Computed values

DFT-PBEsol gives a S_O center (site 3 of 3) in barium manganite (R3m) (1 in 18) a cell spin magnetic moment of 6 μ_B and a maximum spin magnetic moment on a single atom of 2.386 μ_B. DFT-HSE06 predicts that a Sn_In center in BaIn₂Sb (P4mm) (1 in 16) has a D(E) averaged from about 0.4 eV below to about 0.4 eV above EF of 0.276 states/eV per atom. DFT-r2SCAN gives a neutral Co_Ir center (site 1 of 3) in Ir₅Co₃ (Cmmm) (32-atom cell, Ir-rich) an energy of formation of -0.01 eV. MACE-MPA-0 (machine-learned potential) gives YPtAl (0 1 0) (Pnma) (6.6 Å film) an E_surf of 1.31 J/m². r²SCAN+rVV10 predicts that Se substituting for O (next to 2 Sb and 1 Sc) in ScSbO4 (C2/c) (1 in 16) has an energy of substitution of 5.06 eV. TM gives an Au_Si center (site 2 of 2) in α-silicon nitride (1 in 12) (remark: doubtful) a cell spin magnetic moment of 0.500 μ_B and a maximum spin magnetic moment on a single atom of 0.101 μ_B. DFT (LDA) predicts that a Zn_In center (site 1 of 2) in Cu₂HgIn₂S₅ (P1) (1 in 8) (remark: doubtful: it includes the strain energy of another functional's geometry) has an energy of substitution of -0.04 eV. DFT-r2SCAN gives RhAuGa₃ (1 1 0) (C2/m) (8.7 Å film) a D(E) averaged from about 0.2 eV below to about 0.2 eV above EF of 0.331 states/eV per atom. DFT-HSE06 gives CaIr₂Sn₂ (1 1 0) (P4/nmm) (6.5 Å film) a calculated energy band gap of 0.00 eV. DFT-r2SCAN gives an Al_Fe center (site 2 of 5) in Fe₅Co₂Ni (R3m) (1 in 20) a D(E) averaged from about 0.4 eV below to about 0.4 eV above EF of 0.638 states/eV per atom, a DOS spin polarization near EF of -54.58 %, a cell spin magnetic moment of 70.53 μ_B and a maximum spin magnetic moment on a single atom of 3.012 μ_B. DFT-HSE06 gives ScZr₄N₄ (I4/m) a D(E) averaged from about 0.4 eV below to about 0.4 eV above EF of 0.292 states/eV per atom. r²SCAN+rVV10 gives K₈Au₂TeCl₅ (Cmmm) (far pair) (remark: doubtful: it includes the strain energy of another functional's geometry) a pair interaction energy (negative = attractive) of -0.074 eV. rev-vdW-DF2 predicts that a neutral Hᵢ center in Ba₃As₂P (P6̄2m) (36-atom cell, from the pure elements) (remark: doubtful: it includes the strain energy of another functional's geometry) has an energy of formation of 0.43 eV. DFT-r2SCAN gives NiAgCu₂ (112̄0) (R3̄m) (7.9 Å film) a net spin moment of 0.10 Bohr magnetons per atom. DFT-HSE06 predicts that Zr₃O (P6₃22) has a calculated energy band gap of 0.00 eV. DFT-r2SCAN predicts that a neutral Tl-on-Zn antisite in LiTlZnSe2 (C2/m) (30-atom cell, from the pure elements) has an energy of formation of 1.62 eV. DFT-r2SCAN predicts that MgIrCoAl (F4̄3m) (remark: doubtful: it includes the strain energy of another functional's geometry) has a ΔHf of -0.49 eV/atom. DFT-r2SCAN gives a Ni_Te center in tellurium dioxide (P2₁2₁2₁) (12.5% Ni) a cell spin magnetic moment of 2 μ_B and a maximum spin magnetic moment on a single atom of 1.671 μ_B. DFT-HSE06 gives a neutral In-on-Sb antisite (site 1 of 2) in In5As2Sb3 (Cm) (30-atom cell) a calculated HOMO-LUMO energy gap ΔEHL of 0.000 eV. DFT-HSE06 predicts that a (112̄0) thin film of radium oxide (about 12 Å thick, with Sr for the outermost Ra) has a valence band maximum below the vacuum level of 3.19 eV. DFT-PBEsol gives Ba2Sc2Sb2P (I4/mmm) a ΔHf of -1.15 eV/atom. Measurements on CeFe4As12 (Im-3) find a = 8.296 Å (filled skutterudite). DFT-PBEsol predicts that CeFe4As12 (Im-3) has an a of 8.205 Å. DFT-r2SCAN predicts that a neutral Zr_Co center in B2 zirconium cobalt (32-atom cell) (remark: not the ground state) has an average outward displacement of the defect's nearest neighbors of 0.082 Å and a maximum atomic displacement in the host lattice of 0.082 Å. DFT-PBEsol predicts that a Ni_Co center in χ-WCo₃ (1 in 18) has an a of 5.050 Å, a c of 4.046 Å, an average bond length at the dopant site (12 nearest neighbors) of 2.512 Å and a change in cell volume per atom of 0.129 %.